According to r²SCAN, Ag3RhCo6 (No. 156) (remark: doubtful: it includes the strain energy of another functional's geometry) has a formation energy from the elements of 0.27 eV/atom.
At the r²SCAN+D3(BJ) level, 6R-TaS2 (R3m) (-1.6% uniaxial strain along [1-100]) shows an average transverse strain of 0.332 %.
According to r²SCAN-L, Ag2SnGeSi2P6 (No. 1) (71% unlike-species pairs, P1 ordering) has a D(E) averaged from about 0.4 eV below to about 0.4 eV above E_F of 0.104 states/eV per atom.
At the GGA-PBEsol level, CdZn7S5Se3 (No. 156) shows a reciprocal of the direction-averaged inverse hole effective mass of 0.383 m_e.
At the HSE level, MgPd5Al4 (P4/mmm) (-3% biaxial strain in the (100) plane, other dimensions held) shows a calculated band gap of 0.00 eV.
At the r²SCAN level, Ga2F3 (No. 12) shows an optical absorption threshold at 10 per micron of 3.429 eV, a 589 nm reflectivity of 13.39 %, a refractive index n (λ = 589 nm) of 2.154, an extinction coefficient k at 589 nm of 0.000, a refractive index n (λ = 193 nm) of 1.422 and an extinction coefficient k at 193 nm of 0.994.
According to optPBE-vdW, RbCdInCl6 (No. 149) has a calculated minimum direct band gap of 3.366 eV.
At the MACE-MPA-0 (machine-learned potential) level, paramelaconite (Cu4O3) (uniaxially strained by +1.5% along [100], zero transverse strain) shows an energy difference ΔE with respect to the unstrained lattice of 1.222 meV atom⁻¹ and a σ_uniaxial (tensile > 0) of 2.093 GPa.
According to PBEsol+DMFT, CrGa2As2 (No. 72) (with the lattice vectors of CrGa2Sb2) has a calculated band gap of 0.00 eV.
According to mTASK, AuScO2 (No. 166) has a calculated minimum direct band gap of 3.052 eV.
At the HSE level, CoGaB2O6 (No. 148) (FM spin arrangement) shows a largest single-site spin moment (m_max) of 3.214 μ_B.
At the PBEsol+DMFT level, Fe2Sn (P-3m1) shows a largest long-lived d-shell local moment in the paramagnetic state of 2.086 μ_B and a maximum instantaneous local moment of a d shell of 2.441 μ_B.